HSE gives a neutral gallium-on-carbon antisite defect in C2GaHf3 [P63/mmc, hexagonal] (36-atom supercell) a density of states within about 0.4 eV of the Fermi level of 0.235 states/eV per atom.
HSE predicts that a neutral antimony vacancy in Bi3SbY4 [P2/c, monoclinic] (32-atom supercell) (remark: doubtful: the average over energy may be far from the value at the Fermi level itself, and can even change the other way) has a density of states within about 0.4 eV of the Fermi level of 0.166 states/eV per atom.
r2SCAN+SOC predicts that a neutral platinum vacancy (8-fold site) in Hf5Pt3 [I4/mcm, tetragonal] (32-atom supercell) has a density of states within about 0.4 eV of the Fermi level of 0.949 states/eV per atom.
MS-PBEl gives Fe3Pt [Pm-3n, cubic] a density of states within about 0.4 eV of the Fermi level of 0.541 states/eV per atom, a spin polarisation near the Fermi level of -43.09 % and a largest spin moment on one atom of 2.846 μB. Measurements on Fe3Pt (ordered fcc, Pm-3m) find an ordered moment of 2.7 μB (for Fe).
GGA-PBEsol gives a neutral Ga-on-Zn antisite (4-fold site) in Ba2PdZn3Ga4 [P-4m2] (30-atom cell) a density of states within about 0.4 eV of the Fermi level of 0.494 states/eV per atom.
r2SCAN+SOC predicts that a neutral zirconium-on-titanium antisite defect (site 5 of 5) in GeSi7Ti6Zr2 [Cm, monoclinic] (32-atom supercell) has a density of states within about 0.4 eV of the Fermi level of 0.356 states/eV per atom.
HSE predicts that a neutral scandium-on-magnesium antisite defect in MgMnSc2 [P4/mmm, tetragonal] (32-atom supercell) has a density of states within about 0.4 eV of the Fermi level of 0.647 states/eV per atom, a spin polarisation near the Fermi level of -21.27 % and a largest spin moment on one atom of 3.866 μB.
r²SCAN gives Ir2Si2TaZr [P21/m, monoclinic] a density of states within about 0.4 eV of the Fermi level of 0.445 states/eV per atom.